Simulation summary

Calculations on HfCp(NMe2)3 adsorbed on α-cristobalite SiO2(101) with 4.9 Si-CH3 per nm² (non-dissociative adsorption, θ = 0.61 nm⁻²) with RPBE-D3//r²SCAN+rVV10 (remark: not checked against measurements) yield an adsorption energy (negative if bound) of -0.64 eV.